Computed values

According to r2SCAN meta-GGA, a neutral Nb-site vacancy (next to 12 Co, 1 Nb and 3 Ta) in TaNb₂WCo₈ (P3m1) (periodic cell with 36 atoms) has a mean outward shift of the defect site's first shell of neighbours of -0.051 Å and a largest shift of a host atom of 0.215 Å. According to r²SCAN+SOC, the (101̄0) surface plane of ZrPo (P6₃/mmc) (16.3-Å-thick slab) (remark: doubtful: it includes the strain energy of another functional's geometry) has a surface energy of 0.55 J/m2. According to DFT (PBEsol), a neutral Co-on-Ir antisite in IrRhCo2 (I-4m2) (36-atom cell, from the pure elements) has a formation energy of 0.27 eV. According to r2SCAN meta-GGA, Ca₂IrPtSn₄ (Amm2) has an elastic Debye temperature of 248.2 K. According to MACE-MPA-0 (machine-learned potential), the (100) surface plane of Ti₂NiZn₅ (I4/mmm) (3.8-Å-thick slab) has a surface energy of 1.33 J/m2. At the HSE06 hybrid DFT level, the (10-10) surface of Mg4Au3In (R-3m) (4.1 Å film) shows a calculated band gap of 0.00 eV. According to HSE06 hybrid DFT, a neutral Zn-on-Mg antisite (next to 3 Mg, 1 Sn and 12 Zn) in Mg₃Zn₈Sn (P3m1) (36-atom supercell, referenced to the pure elements) (remark: doubtful: it includes the strain energy of another functional's geometry) has a formation energy of 0.53 eV. At the r2SCAN meta-GGA level, a neutral Sn-on-Zn antisite in Ca₂ZnSn (P4/mmm) (periodic cell with 32 atoms) shows a mean outward shift of the defect site's first shell of neighbours of 0.028 Å and a largest shift of a host atom of 0.100 Å. At the DFT (PBEsol) level, Mg₂ZnCdTeSe₃ (Cm) shows a formation energy of -0.79 eV/atom. According to vdW-DF-cx, Ge substituting for C in HfZrCS (P-6m2) (1 in 8) has a density of states within about 0.4 eV of the Fermi level of 0.237 states/eV per atom. At the r²SCAN+rVV10 level, Te on the Se site in Cu₂InSeS₂ (Cc) (substituted fraction x = 1/6) shows a density of states within about 0.4 eV of the Fermi level of 0.464 states/eV per atom. According to r2SCAN meta-GGA, Mn on the Ir site in Sr₄IrO₆ (R3̄c) (substituted fraction x = 1/4) has a net spin moment of the cell of 6 μB and a largest spin moment on one atom of 2.682 μB. At the HISS level, the (010) surface plane of Cu₂GeS₂Se (Imm2) (16.8-Å-thick slab) shows a calculated smallest direct gap of 1.181 eV. At the r2SCAN meta-GGA level, Li on the Be site in SrBeF₄ (P2₁/c) (substituted fraction x = 1/8) shows a net spin moment of the cell of 1 μB and a largest spin moment on one atom of 0.530 μB. According to DFT-LDA, Ta₂WMoO₁₁ (R3m) (remark: doubtful: it includes the strain energy of another functional's geometry) has a formation energy of -2.70 eV/atom. According to r2SCAN meta-GGA, the (010) surface plane of BeZnTe₂ (Pmc2₁) (7.1-Å-thick slab) has a surface energy of 0.34 J/m2. According to N12-SX, the (001) surface of Sr4CaO5 (I4/m) (5.1 Å film) has a calculated smallest direct gap of 3.101 eV. According to HSE06 hybrid DFT, CuBi₃O₆ (P2/m) has a calculated band gap of 1.44 eV. At the DFT-LDA level, Ga on the Zn site (next to 10 Zn) in MgNiZn₁₁ (P1̄) (substituted fraction x = 1/22) shows a density of states within about 0.4 eV of the Fermi level of 0.307 states/eV per atom. At the r2SCAN meta-GGA level, SrMgGa (Pnma) shows a density of states within about 0.4 eV of the Fermi level of 0.653 states/eV per atom. At the HSE06 hybrid DFT level, Ni2CuAl5 (R3m) shows a density of states within about 0.4 eV of the Fermi level of 0.308 states/eV per atom. According to HSE06 hybrid DFT, LiFeSiO₄ (Pc) has a calculated widest gap near the Fermi level of 4.332 eV, a calculated gap between filled and empty levels of 4.332 eV and a largest spin moment on one atom of 4.007 μB. According to r2SCAN meta-GGA, a neutral In-on-Bi antisite in CaIn2Bi (P4/mmm) (32-atom cell, from the pure elements) (remark: doubtful) has a formation energy of 0.32 eV. According to r2SCAN meta-GGA, Cu on the Ag site in MgIrAgIn (F4̄3m) (substituted fraction x = 1/8) has a substitution energy of 0.06 eV.